DFT results

Formula  Space group  System  observed  Method  Remark  Result
Hg2Mg3S5  I-4m2  -  -  r2SCAN meta-GGA  -  bulk modulus B_0 60 GPa
cubic RuCaO3  Pm-3m  -  -  r2SCAN meta-GGA  -  volumetric mass density 5.333 g/cm3; mean distance to the closest neighbouring atom 2.107 angstrom; lattice parameter a 3.891 angstrom; average Ru-site bond length (6 nearest neighbors) 1.945 angstrom
CdPb4Te5  I4/mmm  +2% biaxial strain in the (001) plane  -  HSE06 hybrid DFT  -  volume per atom 35 Å³/atom
Hf2Ba3Se7  I4/mmm  -  -  MS2  -  calculated band gap E_g 0.5 eV
RhKF6  R-3  +2% biaxial strain in the (10-10) plane  -  PET-OMat-S (machine-learned potential)  -  volume per atom 16 Å³/atom
VTa7  Pmmm  -  -  PBEsol+DMFT  -  largest lasting magnetic moment of any d shell in the paramagnetic regime 0.610 Bohr magnetons; maximum short-time (τ = 0) d-shell moment 1.952 Bohr magnetons; quasiparticle mass renormalisation 1.128
Cd4SeSTe2  I-4  -  -  r2SCAN meta-GGA  -  calculated smallest direct gap 1.089 eV
PtCoAs  P4/nmm  -  -  MACE-MPA-0 (machine-learned potential)  doubtful: the cell is unstable against strain in DFT  C11 260.0 GPa; C12 143.7 GPa; C13 179.9 GPa; C33 293.7 GPa; C44 -143.9 GPa
CsRbCdNiF6  F-43m  spins alternating (111) planes  -  HSE06 hybrid DFT  doubtful: it includes the strain energy of another functional's geometry  total energy minus that of the run with ferromagnetic starting moments -1.40 meV per Ni atom
Sn4S6TeSe  Pm  -  -  DFT-LDA  -  mean density of states in a window of roughly ±0.4 eV centred on E_F 0.282 states/eV per atom
NbPt  P4/nmm  on the lattice of NbCu  -  MS-B86bl  doubtful  avg. Fermi velocity v_F 4.797 10⁵ m/s
GaP  Pa-3  -  GaP (F-43m): Poisson's ratio = 0.31 (single crystal), longitudinal speed of sound = 6.32 km/s (298 K), transverse speed of sound = 3.75 km/s; GaP (sphalerite, F-43m): Debye temperature = 446 K; GaP (zincblende, F-43m): Knoop hardness = 964 kgf/mm²  r2SCAN meta-GGA  -  Voigt-Reuss-Hill Poisson ratio ν_VRH 0.188; empirically estimated Vickers hardness 9.776 GPa; speed of sound (longitudinal, polycrystalline) 6.133 km/s; polycrystalline transverse sound velocity 3.803 km/s; Debye temperature from elastic constants 470.5 K